Simulation summary

Compound  Symmetry  System  Method  Remark  Result
baddeleyite-type HfO2  -  carbon substituting for oxygen neighboring niobium substituting for hafnium, charge -2, spin 1/2, on the O site with 4 Hf at a mean 2.20 Å, about C1 symmetry, nucleus: O with 2 Hf at 2.03 to 2.09 Å and 1 Nb at 2.10 Å, 2.1 Å from the atom with the most spin  hybrid DFT (HSE06)  -  ¹⁷O isotropic hyperfine coupling constant 3.68 MHz; anisotropic ¹⁷O hyperfine coupling constant b (A∥ = a + 2b) -3.09 MHz; Voronoi atomic spin population ρ 0.038 electrons; spin-up minus spin-down p occupation in the atom's PAW sphere 0.005 electrons
reactant complex of the gas-phase abstraction Rh(EtCp)(CO)2 + OH → Rh(cyclo[C(CHCH3)CHCHCHCH])(CO)2 + H2O  -  multiplicity = 2  ωB97X-D3(BJ)  -  scissile C–H bond distance 1.10 angstrom; Mayer bond order (MBO) of the C–H bond cleaved during the reaction 0.92; distance between the O and H atoms that become bonded in the reaction 2.44 angstrom; O–H Mayer BO (bond made in the reaction) 0.00
HCl* → Cl* + H* on Cl-precovered Rh(211) (5.6 Cl atoms/nm²)  -  1.07 nm² of surface per periodic cell  harmonic transition-state theory on r²SCAN+rVV10//rev-vdW-DF2  the same calculation in rev-vdW-DF2 missed its lab check on clean surfaces' barriers; the slab's lower magnetic state isn't used  log10 k_f(200 °C) in s⁻¹ 12.5; log10 k_f(300 °C) in s⁻¹ 12.6; log10 k_f(400 °C) in s⁻¹ 12.6; lg(k_rev/s⁻¹) at 300 °C, site-normalised, unit coverages 6.7
SiH3SiHSiH3 adsorbed on the Si-terminated Mo3Si(110) surface pre-covered by 7.4 Br nm⁻²  -  1.35 nm² of surface per periodic cell  rev-vdW-DF2  the layer rearranges into a higher form than its reference, and a lower one may exist  d_min(Si–Mo), adsorbate Si to surface Mo 3.01 angstrom; d_min(H–Mo), adsorbate H to surface Mo 1.84 angstrom; minimum Si(ads)-Si(surf) bond distance 2.42 angstrom; largest Si-H bond length inside the adsorbate 1.60 angstrom; longest Si-Si bond length in the adsorbate 2.36 angstrom
AlAs  F-43m  recoiling As atom, bonded to 4 Al, 144-atom cell at 0 K, kicked about 3° off [-1-1-1], 3° from pointing at a bonded neighbour, on a line that passes 0.1 Å from the Al atom 2.5 Å ahead, one trajectory after a recoil of 11.9 eV  r²SCAN molecular dynamics  -  number of surviving Al vacancies 1; number of surviving As vacancies 0.00; number of surviving interstitials, off-site atoms and antisites 1; N_repl (same-species replacements) 0.00; final displacement of the primary knock-on atom 0.2 angstrom
Ge(100)-(2×1), with one H on each dimer atom, after replacing 0.8 H per nm² by Br  -  1.28 nm² cell  r²SCAN+rVV10  -  ⟨q_Bader⟩, added Br, CN_Ge = 1 -0.49 e; average Br–Ge bond length of added Br bonded to 1 Ge 2.348 angstrom
amorphous GaZnO_x (Ga/Zn = 5/1)  -  O atom (of a hydroxyl; neighbours Ga at 1.96 Å (which has 5 O), Ga at 1.97 Å (5 O); H at 1.005 Å; 1.01 Å from the defect) at interstitial H (charge +1; as a hydroxyl; nearest metals Ga at 2.3 Å, Ga at 2.4 Å, Ga at 2.5 Å, Ga at 2.6 Å and Ga at 3.4 Å), 1 eV smearing, energy calibration from the experimental ZnO peak position  r²SCAN with a full core hole  such values missed their lab check; a learned potential made the glass; includes a lasting rearrangement of the glass  O K-edge absorption onset at a cross section of 0.25 Mb 533.61 eV; centroid energy of the O K-edge absorption spectrum between 528 and 548 eV 539.85 eV; O K-edge NEXAFS peak position (1st of 5) 535.3 eV; position of the 2nd of 5 oxygen K-edge absorption peaks 537.4 eV; O K-edge absorption peak energy (3rd of 5 peaks) 539.6 eV; O K-edge XANES peak energy (peak 4 of 5) 543.1 eV
non-crystalline Si2N2O with 1.7 NH2, 3.4 OH and 3.4 NH terminations per nm²  -  surface O atom (bonded to Si, and to B of the adsorbate; 1.0 Å below the adsorbate-free surface's top heavy atom) beside intact adsorbed BCl3, surface coverage 0.85 nm⁻²  HSE06 ΔSCF on r²SCAN+rVV10 geometries  its lab check passed, but had no case like this; one small patch, and a learned potential made the glass; the surface is metastable, as it has a lower form; a bond of the surface opens  O 1s core ionization energy (relative to the vacuum level of the surface with no adsorbate, calibrated using one experimental peak) 535.94 eV; O 1s binding energy shift relative to the substrate peak -0.37 eV